{"formula": "high-temperature LaBO3", "case": "H interstitial, at the allowed chemical potentials that minimize its formation energy", "xc": "r2SCAN with HSE06 band edges", "defect formation energy at mid-gap [eV]": 1.51}